Crystal  Symmetry  Functional  Computed band gap with spin-orbit coupling [eV]
Ba₆GaSb₂  #189  r2SCAN+rVV10  0.00
Mo₃Pt₂Rh₂  #2  r²SCAN  0.00